compound; symmetry; system; functional; result
TiMgCs2Br6; P-3m1; -; GGA-PBE; largest local magnetic moment (spin contribution) 1.535 μ_B
Nb2WMoS8; Pmm2; -; DFT-LDA; electronic density of states near the Fermi level (within about 0.4 eV) 0.382 states/eV per atom
Rh (rhodium); Fm-3m; (311) slab, 11.4 Å thick film; BLYP; electronic density of states near the Fermi level (within about 0.2 eV) 1.837 states/eV per atom
AlGa2InP4; C2; -; r2SCAN meta-GGA; cell volume per atom 21.6 Å^3/atom
VScSi2S2; P4mm; neutral vacant vanadium site (Va_V), 24 atoms per supercell; GGA-PBE; "average nearest-neighbor outward relaxation at the defect site 0.025 Å; displacement d_max of the most displaced host atom 0.120 Å"
theta-alumina; C2/m; neutral vacant aluminum site (Va_Al) (6-fold site), 30 atoms per supercell; DFT-LDA; "average nearest-neighbor outward relaxation at the defect site 0.203 Å; displacement d_max of the most displaced host atom 0.368 Å"
BaHfSbBi; R3m; neutral antisite barium on the hafnium sublattice (Ba_Hf), 28-atom cell, chemical potentials of the pure elements; GGA-PBE; E_form -0.21 eV
SnGe4Si; P3m1; -; GGA-PBEsol; calculated bandgap 0.00 eV